Simulation summary

Crystal	System	Method	Remark	Result
amorphous HfO2 with 6.7 OH per nm²	reaction O-[C4H12NSi]* + Hf(NO3)4 → O-Hf(NO3)3* + [C4H12NSi]NO3 at a full inhibitor layer of bis(dimethylamino)dimethylsilane (bound by SiMe2(NMe2)2 + H* → SiC4H12N* + C2H7N; 1.7 per nm²), less one molecule per cell,, 1.19 nm² cell	r2SCAN+rVV10	one patch of a glass that a learned potential made	Bader charge of the reacting Hf atom at the transition state 2.69 e
clean (0001) surface of ruthenium	reaction imidazole → C3H3N2* + H* (by C-H scission), 1.01 nm² cell	r2SCAN+rVV10	this method missed its lab check on barriers; a lower path may exist	activation barrier from the adsorbed state 0.43 eV; transition-state energy relative to the separated reactants -1.61 eV
clean (100) surface of TiN	reaction [C2H3O2]* + Ru(cymene)(chd) → [C2H3O2]Ru(cymene)* + chd (Ru(cymene)(chd) = (1,3-cyclohexadiene)(p-cymene)ruthenium) at a full inhibitor layer of acetic acid (bound by AcOH → C2H3O2* + ½ H2; 5.6 per nm²), 1.78 nm² cell, gas at 10 Pa	transition-state theory on r2SCAN+rVV10	not checked against measurements; from a constrained structure, not a true saddle; its electronic state is in doubt; with estimated vibrations	activation energy of the reaction from the adsorbed state, from the local Arrhenius slope at 250 °C 5.07 eV; log10 of the pre-exponential factor for the reaction from the adsorbed state in s⁻¹ at 250 °C 12.6; lg(k/s⁻¹) for the reaction starting from the adsorbed state, 250 °C -36.2; log10 of the reactive sticking coefficient at 250 °C -49.7
clean (110) surface of tungsten	inhibitor layer of pinacolborane (bound by HBpin → BC6H12O2* + ½ H2), 1.48 nm² cell	rev-vdW-DF2//r2SCAN+rVV10	r2SCAN+rVV10 missed its lab check on layers' densities and losses	saturation coverage θ_sat (filled until no sites remain or further molecules gain over 1.6 eV less than the first) 2.7 molecules per nm²
clean (111) surface of copper	reaction AlCl3 → AlCl2* + Cl* at a full inhibitor layer of aniline (bound by aniline → C6H6N* + ½ H2; 5.4 per nm²), 1.48 nm² cell	r2SCAN+rVV10	not checked against measurements; an inhibitor lifts off the surface, over an unknown barrier; includes a rearrangement of the surface; the top may be a constrained point on the way into the layer	transition-state energy relative to the separated reactants 0.02 eV; shift of the transition-state energy by the inhibitor, inhibited less uninhibited surface, each at its best site 1.45 eV
amorphous SiO₂ with 4.1 OH/nm²	(1,3-cyclohexadiene)(methylcyclopentadienyl)iridium adsorbed on a full inhibitor layer of (dimethylamino)trimethylsilane (bound by SiMe3(NMe2) + H* → SiC3H9* + C2H7N; 2.8 per nm²), less one molecule per cell,, 1.45 nm² cell	transition-state theory on ωB97M-V//r2SCAN+rVV10	not checked against measurements; one patch of a glass that a learned potential made; the slab has a lower form; with estimated vibrations	Arrhenius activation energy for molecular desorption (250 °C) 0.70 eV; decadic logarithm of the molecular desorption rate constant in s⁻¹ at 150 °C 9.9; decadic logarithm of the molecular desorption rate constant in s⁻¹ at 250 °C 11.5; decadic logarithm of the molecular desorption rate constant in s⁻¹ at 350 °C 12.6